cubic perovskite rubidium calcium trifluoride
functional: r2SCAN
CB to CB+1 separation ΔE at the CBM k-point: 2.25 eV
smallest energy separation to the next band among states near the valence band maximum: 0.00 eV
effective hole mass mh* along the direction of smallest mass: 5.24 mₑ
maximum eigenvalue of the hole effective-mass tensor: 5.24 mₑ
magnitude of the exchange splitting of the valence band edge: 0.00 eV
energy separation to the next band at the valence band maximum: 0.00 eV